First-principles data

* α-quartz silica, pair made of substitutional B on the Si site and interstitial Li, charge 0, C1 but nearly C2 symmetry, local vibrational mode: the 2nd highest of 4, mostly of atoms other than the defect's B, in a phonon gap: r2SCAN (remark: its lab check passed, but had no case like this) mode frequency (harmonic) 961 cm-1
* α-alumina, pair made of substitutional C on the O site and interstitial H, charge +1, C1 symmetry, local vibrational mode: the 2nd highest of 3, a bend or wag of H across its bond to C: RPBE at r2SCAN's lattice mode frequency (harmonic) 1243 cm-1
* HfO2 (Pca21), interstitial H next to interstitial O, charge +1, at a 3-fold site of O, C1 symmetry, local vibrational mode: the highest of 4, mainly a stretch of O-H: RPBE at r2SCAN's lattice (remark: the structure may be metastable in r2SCAN) mode frequency (harmonic) 3513 cm-1
* 4H-SiC (P63mc), Cl on C's site next to interstitial H, 4H polytype, charge +2, Cs symmetry, local vibrational mode: the 3rd highest of 3, a bend or wag of H across its bond to Si: RPBE at r2SCAN's lattice (remark: the structure may be metastable in r2SCAN) mode frequency (harmonic) 1250 cm-1
* IGZO (P2/m, monoclinic), pair made of substitutional Al on the Ga site and interstitial H, Ga and Zn ordered in rows, charge +1, C1 but nearly Cs symmetry, local vibrational mode: the 3rd highest of 4: RPBE at r2SCAN's lattice (remark: its lab check passed, but had no case like this; may lie within the host's longitudinal optical band) mode frequency (harmonic) 734 cm-1
* (10-10) face of AlN whose topmost Al atoms each carry one NH<sub>2</sub> and whose topmost N atoms each carry one H, gain peak (mostly the antisymmetric C-H stretch of CH3 bonded to Si; the higher in wavenumber of 2 such) in the infrared difference spectrum (after less before, reacting groups only, field normal to the surface, 20 cm-1 line width) of the step N-H* + SiMe3(NMe2) → N-SiMe3* + HNMe2, A<sub>cell</sub> = 0.9 nm²: r2SCAN+rVV10 (remark: the product may have lower forms) harmonic normal-mode frequency 3117 cm-1
* silicon (100)-(2×1) surface with one NH<sub>2</sub> group and one hydrogen atom per dimer and the groups lined up on one side of the row, band of the antisymmetric Si-C stretch of CH3 bonded to Si (mixed with the rock of CH3 bonded to Si; 2 modes per cell) at the reacting site after the step N-H* + SiMe3(NMe2) → N-SiMe3* + HNMe2, A<sub>cell</sub> = 1.2 nm²: rev-vdW-DF2 (remark: the product may have lower forms) ω<sub>harm</sub> (intensity-weighted mean) 673 cm-1
* β-silicon nitride, pair made of substitutional C on the Si site and substitutional C on the Si site, charge +1, Cs symmetry, local vibrational mode: the 4th highest of 5, mainly a stretch of N-C, in a phonon gap: r2SCAN (remark: its lab check passed, but had no case like this; may lie within the host's longitudinal optical band) mode frequency (harmonic) 771 cm-1, harmonic LVM frequency ω of the doubly ¹³C-labeled defect (both ¹²C replaced) 762 cm-1, harmonic wavenumber after ¹⁴N → ¹⁵N isotope substitution at an N site 1.54 Å from the defect C atom 764 cm-1
* hexagonal lanthanum oxide (P-3m1, trigonal), pair made of substitutional Ge on the La site and substitutional N on the O site, charge +2, at a 4-fold site of O, C1 symmetry, local vibrational mode: the 3rd highest of 3 found about its light atoms: HSE06 at r2SCAN's lattice (remark: its lab check passed, but had no case like this; further local modes may be missing) mode frequency (harmonic) 656 cm-1
* clean Si0.75Ge0.25(001)-2×1, band of the Si-H stretch of SiH bonded to two Cl and Si (one mode per cell) at the reacting site after the step SiH2Cl2(g) → SiHCl2* + H* (at the two atoms of one dimer (bare Si and bare Si)), 2.4 nm² cell: PBEsol (remark: the product may have lower forms) harmonic normal-mode frequency 2142 cm-1
* monoclinic zirconia (P2<sub>1</sub>/c, monoclinic), pair made of interstitial H and a native O interstitial, charge +1, at a 3-fold site of O, C1 symmetry, local vibrational mode: the highest of 3, mainly a stretch of O-H: PBEsol at r2SCAN's lattice mode frequency (harmonic) 3327 cm-1
* bixbyite indium oxide, substitutional P on the In site, charge +2, C2 symmetry, local vibrational mode: the 3rd highest of 4: r2SCAN (remark: its lab check passed, but had no case like this) mode frequency (harmonic) 874 cm-1
* gaseous HfOF2⁻, doublet, anion of: difluorooxohafnium: ωB97X-D3(BJ) harmonic wavenumber of normal mode 1 of 6 in order of increasing frequency 123 cm-1, harmonic wavenumber of normal mode 2 of 6 in order of increasing frequency 170 cm-1, harmonic wavenumber of normal mode 3 of 6 in order of increasing frequency 217 cm-1, harmonic wavenumber of normal mode 4 of 6 in order of increasing frequency 538 cm-1, harmonic wavenumber of normal mode 5 of 6 in order of increasing frequency 543 cm-1, harmonic wavenumber of normal mode 6 of 6 in order of increasing frequency 874 cm-1
* gaseous NiOBr, name: bromooxonickel: ωB97X-D3(BJ) harmonic wavenumber of normal mode 1 of 4 in order of increasing frequency 97 cm-1, harmonic wavenumber of normal mode 2 of 4 in order of increasing frequency 104 cm-1, harmonic wavenumber of normal mode 3 of 4 in order of increasing frequency 295 cm-1, harmonic wavenumber of normal mode 4 of 4 in order of increasing frequency 434 cm-1
* zinc oxide, pair made of substitutional Mg on the Zn site and interstitial H, charge +1, Cs symmetry, local vibrational mode: the highest of 7 found about its light atoms, mainly a stretch of O-H: HSE06 at r2SCAN's lattice mode frequency (harmonic) 3825 cm-1
* bare Ru(0001), band of the scissor of NH2 bonded to two Ru (one mode per cell) at the reacting site after the step NH3 → NH2* + H* (NH3 dissociates at a bond to H), 1.0 nm² cell: PBEsol (remark: such values missed their lab check in r2SCAN+rVV10; the product may have lower forms) harmonic normal-mode frequency 1474 cm-1
* indium phosphide, pair made of substitutional Si on the In site and an In vacancy, charge -2, Cs symmetry, local vibrational mode: the 2nd highest of 6 found about its light atoms: HSE06 at r2SCAN's lattice (remark: further local modes may be missing) vibrational wavenumber in the harmonic approximation using a cell with 64 sites and a single k point 404 cm-1
* gaseous GeF2⁺, doublet, cation of: difluorogermylene: ωB97X-D3(BJ) harmonic wavenumber of normal mode 1 of 3 in order of increasing frequency 204 cm-1, harmonic wavenumber of normal mode 2 of 3 in order of increasing frequency 759 cm-1, harmonic wavenumber of normal mode 3 of 3 in order of increasing frequency 809 cm-1
* gaseous GeHF2⁻, singlet, anion of: difluorogermyl radical: ωB97X-D3(BJ) harmonic wavenumber of normal mode 1 of 6 in order of increasing frequency 224 cm-1, harmonic wavenumber of normal mode 2 of 6 in order of increasing frequency 522 cm-1, harmonic wavenumber of normal mode 3 of 6 in order of increasing frequency 550 cm-1, harmonic wavenumber of normal mode 4 of 6 in order of increasing frequency 695 cm-1, harmonic wavenumber of normal mode 5 of 6 in order of increasing frequency 745 cm-1, harmonic wavenumber of normal mode 6 of 6 in order of increasing frequency 1696 cm-1
* gallium nitride, pair made of substitutional S on the N site and a native N interstitial, charge 0, Cs symmetry, local vibrational mode: the highest of 4, shared by the defect's N and S: RPBE at r2SCAN's lattice mode frequency (harmonic) 917 cm-1
* gallium arsenide, pair made of substitutional N on the As site and an As vacancy, charge -1, C1 symmetry, local vibrational mode: the 3rd highest of 3: r2SCAN mode frequency (harmonic) 407 cm-1, vibrational wavenumber in the harmonic approximation using a cell with 64 sites and a single k point 418 cm-1, ν̃_harm (¹⁴N → ¹⁵N at the defect's N) 395 cm-1